Simulation summary

Formula  Symmetry  System  Theory  Remark  net magnetic moment μ [μB/atom]
PaAsSe  P4/nmm  -  AM05  doubtful  0.01
SrMnBi2  I-4m2  at a pressure of 1.5 GPa  rVV10  -  0.00
MgV2O5  Cmcm  uniaxial [001] strain of -1.2%  HSE06  -  0.25
Gd2MoO2  I4/mmm  uniaxial [001] strain of -1%  r2SCAN-L  -  3.58
Cu2FeGeSe4  Pmn21  -  LDA  not the ground state  0.49
Co2Fe5Pd3  P2/m  -  PBEsol  -  1.83
TaMn2In  P4/mmm  spins ferromagnetic  PBEsol  -  0.64
FeTeCl7  P1  at a pressure of 8 GPa  rev-vdW-DF2  -  0.56
Na2ScTiO4  P2/m  +2.4% biaxial strain in the (001) plane  PBEsol  -  0.12
W2CrTe4Se2  P3m1  -  HSE06  -  0.23
RuMn2Al3  P4/mmm  -  r2SCAN  -  1.02
Ni3Co3Ga2  Pmmm  +3.6% isotropic strain within the (001) plane  optB88-vdW  -  0.59